crystal & symmetry & case & method & remark & result \\
\hline
LuCuO$_{2}$ & #62 & - & r2SCAN & - & shear modulus 50 GPa; Young's modulus 132 GPa \\
ordered Ge$_{0.75}$Si$_{0.25}$ & #115 & carriers: holes, level: full, length: 16, thickness: 5, oxide: 1, gates: 2, supply: 0.7, off: -8 & DEVSIM, from full matrix elements in PBEsol, on HSE06's bands & with a gap too narrow to bar tunnelling & on-current of the p-type transistor 1115 μA/μm \\
Mo$_{3}$NiB$_{3}$ & #63 & - & r2SCAN & - & computed band gap 0.00 eV \\
Cd$_{2}$Ni$_{3}$TeO$_{8}$ & #212 & - & r2SCAN+U & - & shear modulus 41 GPa; Young's modulus 114 GPa \\
wulfenite (PbMoO4) & I41/a & temperature: 900, bands: hse06, carriers: electrons, doping: 19 & strained cells' levels (r2SCAN, without spin-orbit coupling) & - & electrons' deformation potential 0.4 eV \\
W$_{3}$Ni$_{3}$B$_{2}$ & #189 & - & r2SCAN & - & volume 11.2 Å³ per atom \\
Cs$_{3}$K$_{3}$GaSb$_{3}$ & #194 & - & HSE06+D3 & - & net moment 0.00 μB per atom \\
LiVO3 & R3c & - & r2SCANh & - & net moment 0.00 μB per atom \\
Co2Mn5O8 & P21 & - & r2SCAN+U & - & largest atomic moment 3.97 μB; magnetisation 0.41 T; lead of parallel spins over the best other order -89 meV per magnetic atom \\
CdNiO$_{3}$ & #148 & - & r2SCAN+U+rVV10 & - & density 6.77 g/cm³; energy above competing phases 83 meV/atom \\
K$_{5}$O & #59 & (012) facet & r2SCAN & - & work function 2.31 eV \\
Y$_{4}$Sb$_{3}$Te$_{5}$ & #115 & spin-orbit: if heavy & Ziman's formula (on r2SCAN's electron-phonon coupling, with PBEsol's spin-orbit correction) & - & rise of the phonon-limited resistivity with temperature at 300 K in r2SCAN, with any correction for spin-orbit coupling 0.348 % per K \\
Ta$_{6}$WMnFe$_{8}$Sb$_{8}$ & #216 & - & r2SCAN & - & largest atomic moment 3.75 μB; lead of parallel spins over the best other order 5 meV per magnetic atom \\
RbCuTeSe3 & P212121 & temperature: 300 & HSE06 & - & lattice thermal conductivity along c at 300 K by the Boltzmann equation in HSE06 0.16 W/(m K) \\
MgNiMnF$_{6}$ & #31 & (001) facet & r2SCAN+U & - & surface energy 0.75 J/m² \\
CdAs & #61 & temperature: 300, bands: hse06, carriers: holes, doping: 19 & perturbation theory (r2SCAN) & - & electronic permittivity, as AMSET was given it 17.5 \\
Sn3W2O9 & P-1 & - & r2SCAN & - & net moment 0.00 μB per atom \\
Sc$_{4}$CON$_{2}$ & #164 & - & PBEsol & - & bulk modulus 188 GPa \\
ordered Hg$_{0.25}$Cd$_{0.5}$Zn$_{0.25}$Sb & #4 & - & r2SCAN & - & volume 28.2 Å³ per atom \\
WRe & #129 & (103) facet & r2SCAN & - & work function 4.64 eV \\
TiSBr & #59 & - & r2SCAN+rVV10 & - & shear modulus 27 GPa; Young's modulus 63 GPa \\
Co$_{3}$Mn$_{5}$O$_{9}$ & #4 & - & r2SCAN+U & - & net moment 0.35 μB per atom \\
Mg$_{3}$H$_{4}$O & #156 & temperature: 300 & r2SCAN+rVV10 & - & lattice thermal conductivity in r2SCAN with dispersion forces at 300 K in the best direction 27.5 W/(m K); mean lattice thermal conductivity with one isotope of each element at 300 K by the Boltzmann equation in r2SCAN 19.81 W/(m K); share of the heat-carrying phonons' scattering that is by four-phonon collisions at 300 K by the Boltzmann equation in r2SCAN 6.0 %; free path beyond which half of the heat is carried at 300 K by the Boltzmann equation in r2SCAN 24.2 nm; lattice thermal conductivity along a at 300 K by the Boltzmann equation in r2SCAN 27.52 W/(m K); lattice thermal conductivity along b at 300 K by the Boltzmann equation in r2SCAN 27.52 W/(m K) \\
Cu$_{7}$S$_{3}$Cl$_{4}$ & #156 & - & r2SCAN & - & computed band gap 0.00 eV \\